When YLiO2 [P63/mmc] is calculated with MS-PBEl, the orientationally averaged effective hole mass (harmonic average) is 1.403 m₀.
When tetragonal BaK2S2 [I4/mmm] is calculated with BEEF-vdW, the orientationally averaged effective hole mass (harmonic average) is 6.790 m₀.
When rhombohedral Al7As3P2Sb2 [R3m] is calculated with PBEsol (remark: doubtful: the gap is so narrow that the bands may be inverted), the orientationally averaged effective hole mass (harmonic average) is 0.294 m₀.
When tetragonal AlAs2GaO8 [I-4m2] is calculated with LDA, the orientationally averaged effective hole mass (harmonic average) is 1.671 m₀.
When Al4As3Sb [P3m1] is calculated with PBEsol, the orientationally averaged effective hole mass (harmonic average) is 0.263 m₀, the G_VRH is 34.78 GPa, the E_VRH is 88.76 GPa, the stiffness matrix element C11 is 117.0 GPa and the stiffness matrix element C12 is 45.01 GPa.
When hexagonal GaInP3Y [P63mc] is calculated with r2SCAN, the orientationally averaged effective hole mass (harmonic average) is 0.337 m₀.
We ran HISS on orthorhombic AgAuC2N2S2 [Pmn21] and found that its orientationally averaged effective hole mass (harmonic average) is 0.536 m₀ and its highest Gamma-point phonon wavenumber of the calculated cell is 2337 cm-1.
When trigonal AgCl6KSn [P312] is calculated with PBEsol+SOC (remark: doubtful), the orientationally averaged effective hole mass (harmonic average) is 3.488 m₀.
We ran MGGAC on rhombohedral Mg2Se2Te3Zn3 [R3m] and found that its orientationally averaged effective hole mass (harmonic average) is 0.387 m₀.
When orthorhombic CuI2Rb3 [Immm] is calculated with HLE17, the orientationally averaged effective hole mass (harmonic average) is 2.424 m₀.
We ran PBEsol on orthorhombic Cl3K2Tl [Immm] (remark: doubtful) and found that its orientationally averaged effective hole mass (harmonic average) is 0.918 m₀.
When trigonal CdCl6RbTl [P312] is calculated with rev-vdW-DF2 (remark: doubtful), the orientationally averaged effective hole mass (harmonic average) is 5.803 m₀.